DFT results

Within r2SCAN + a Boltzmann size-effect model, α-WC ((101̄0) single crystal, transport along [0001], fully diffuse surface scattering (p = 0)) (remark: not checked against measurements; its bulk resistivity comes from a calculation that missed its lab check) is found to have a ρ(295 K) of a square wire, w = h = 5 nm of 53.8 μΩ-cm, a ρ(295 K) of a square wire, w = h = 10 nm of 34.4 μΩ-cm and a ρ(295 K) of a square wire, w = h = 20 nm of 23.8 μΩ-cm.